First-principles data

Crystal & Space group & System & Method & Result \\
\hline
AuIn$_{2}$Sb$_{3}$ & No. 8 & Cm site ordering & DFT (PBEsol) & formation energy 0.05 eV/atom \\
WMo & Cmmm & - & SevenNet-l3i5 (machine-learned potential) & energy relative to the Ama2 structure 2.62 meV/atom \\